Calculated properties

lanthanum iron oxide (#74), biaxially strained by -1.6% in the (001) plane by SevenNet-l3i5 (machine-learned potential) → strain energy 5.005 meV atom⁻¹, direction-averaged in-plane stress σ_ip (positive for tension) -3.989 GPa
Zr3Se (#63), +4.5% strain along [010], no Poisson relaxation by MACE-MPA-0 (machine-learned potential) → strain energy 21.54 meV atom⁻¹, stress along the uniaxial loading direction (positive for tension) 6.784 GPa
scheelite strontium tungsten oxide (#88), uniaxial strain ∥ [110]: +1.5% by PET-OMat-S (machine-learned potential) → strain energy 0.772 meV atom⁻¹, stress along the uniaxial loading direction (positive for tension) 1.087 GPa
ZrNbGa (#139), uniaxial strain ∥ [110]: +3% by PET-OMAD-S (machine-learned potential) → strain energy 9.967 meV atom⁻¹, stress along the uniaxial loading direction (positive for tension) 5.596 GPa
SnGe4Se3Te2 (#107), biaxially strained by -2% in the (110) plane by MACE-MPA-0 (machine-learned potential) → strain energy 7.574 meV atom⁻¹, direction-averaged in-plane stress σ_ip (positive for tension) -2.463 GPa
Ti4CoCu8Al3 (#123), +1.6% biaxial strain parallel to (001), zero out-of-plane strain by EAM (force field) (remark: doubtful: it relaxed to a cell whose proportions differ from the given one's by over 8%) → strain energy 4.275 meV atom⁻¹, direction-averaged in-plane stress σ_ip (positive for tension) 2.952 GPa
Ta5Mn4Ni (#123), biaxially strained by +1% in the (001) plane by MACE-MPA-0 (machine-learned potential) → strain energy 3.209 meV atom⁻¹, direction-averaged in-plane stress σ_ip (positive for tension) 3.572 GPa
Co2WSi3 (#115), +1.6% biaxial strain parallel to (001), zero out-of-plane strain by DFT-r2SCAN → strain energy 10.15 meV atom⁻¹, direction-averaged in-plane stress σ_ip (positive for tension) 7.425 GPa
PtZn7 (#225), biaxially strained by +1.5% in the (110) plane by DFT-PBEsol (remark: doubtful: the k-mesh, or the interpolation on it, may be too coarse) → strain energy 3.073 meV atom⁻¹, direction-averaged in-plane stress σ_ip (positive for tension) 2.739 GPa
Si3As4 (#215), uniaxial strain ∥ [111]: -3% by DFT-r2SCAN → strain energy 8.552 meV atom⁻¹, stress along the uniaxial loading direction (positive for tension) -4.229 GPa
Cu7Cd (#225), +1.5% strain along [001], no Poisson relaxation by PET-OMat-S (machine-learned potential) → strain energy 1.319 meV atom⁻¹, stress along the uniaxial loading direction (positive for tension) 2.136 GPa
Ca2Ti2SnO8 (#12), uniaxial strain ∥ [001]: +1.5% by rigid-ion Morse (force field) → strain energy 1.943 meV atom⁻¹, stress along the uniaxial loading direction (positive for tension) 3.121 GPa
hexagonal indium mononitride, sheared by +1.5% between the [11-20] and [1-100] axes by MACE-MPA-0 (machine-learned potential) → strain energy 0.576 meV atom⁻¹, τ 0.761 GPa
TlC4O2F2 (#2), uniaxial strain ∥ [010]: +1.5% by DFT-r2SCAN → strain energy 0.009 meV atom⁻¹, stress along the uniaxial loading direction (positive for tension) 0.294 GPa
Ga5AsSb4 (I-4), +0.75% biaxial strain in the (110) plane by MACE-MPA-0 (machine-learned potential) → strain energy 0.838 meV atom⁻¹, direction-averaged in-plane stress σ_ip (positive for tension) 0.623 GPa
Ga5Al3As8 (R3m), -0.5% uniaxial strain along [11-20] by PET-MAD-S 1.6 (machine-learned potential) → strain energy 0.194 meV atom⁻¹, stress along the uniaxial loading direction (positive for tension) -0.540 GPa